When AlRbP (C2/m) is calculated with HLE17, the calculated E_gap is 1.4 eV.

When InCuRbF6 (P312) is calculated with GGA-PBEsol, the net spin moment is 0.1 μB per atom.